With r2SCAN + SOC, we obtain for NiRh<sub>4</sub>Zn<sub>2</sub>Ge (space group P4/mmm) a Rh orbital magnetic moment (spin quantization axis along c) of 0.014 μB and a μ<sub>orb</sub> of Rh (spins ∥ a) of 0.014 μB. Calculations on Rb<sub>6</sub>RhF<sub>12</sub> (space group P-1) with r2SCAN shifted to the HSE06 gap yield a birefringence at 589 nm of 0.141. With r²SCAN, we obtain for LiSr<sub>2</sub>Fe<sub>2</sub>N<sub>3</sub> (space group C2/c) a smallest spin wave velocity of 4.9 km s⁻¹. With r2SCAN+rVV10, we obtain for TaP(001) [I4<sub>1</sub>md] on top of Ca<sub>2</sub>SiO<sub>4</sub>(100) [Pnma] (remark: this method failed a lab check: work of separation) an ideal work of separation (W<sub>sep</sub>) of 0.43 J m-2. With r²SCAN, we obtain for CuAlSeS (space group I212121) (remark: signs depend on the cell's orientation) an ionic Pockels coefficient r41 of 0.63 pm/V, an ionic Pockels coefficient r52 of 0.62 pm/V and an ionic Pockels coefficient r63 of 0.56 pm/V. Calculations on Au-197 Moessbauer spectrometry of Ca<sub>2</sub>Au<sub>6</sub>In (space group P-3m1) with r²SCAN yield a quadrupolar splitting for Au of -0.95 mm/s, a main component V<sub>zz</sub> of the EFG tensor at Au of -8.96 ×10²¹ V/m² and an EFG asymmetry (Au) of 0.06. With r2SCAN + SOC, we obtain for Ti<sub>2</sub>MnFeIr<sub>2</sub>Al<sub>2</sub> (space group P-4m2) a Mn orbital magnetic moment (spin quantization axis along c) of 0.054 μB, a Fe orbital magnetic moment (spin quantization axis along c) of 0.032 μB, a μ<sub>orb</sub> of Ti (spins ∥ a) of 0.009 μB, a μ<sub>orb</sub> of Mn (spins ∥ a) of 0.033 μB and a μ<sub>orb</sub> of Fe (spins ∥ a) of 0.041 μB. Calculations on Mg<sub>2</sub>Co<sub>2</sub>Sn (space group P4/mbm) with r2SCAN + SOC yield a μ<sub>orb</sub> of Co (spins ∥ [110]) of 0.081 μB.